Computed values

[r2SCAN+rVV10] SbC2N2H5F6 (space group P21/c, monoclinic): mass density = 2.87 g/cm3, energy relative to competing phases = 142 meV/atom, cohesive energy per atom = 4.08 eV/atom
[r2SCAN] CuGe12Si16As3 (space group P1, triclinic): net spin moment = 0.00 μ_B/atom
[r2SCAN] GaGeO3 (space group R-3, rhombohedral): mass density = 6.51 g/cm3, energy relative to competing phases = 430 meV/atom, cohesive energy per atom = 4.48 eV/atom
[r2SCAN] CuGe2As3 (101) surface (space group Cc, monoclinic) (remark: on the second side of (101), nearest to As and Ge): energy barrier for dissociating gaseous H2 on the surface (r²SCAN) = 0.266 eV, energy barrier for H2 dissociation from the molecularly adsorbed state (r²SCAN) = 0.39 eV, ETS for H2 dissociation in r2SCAN = 0.27 eV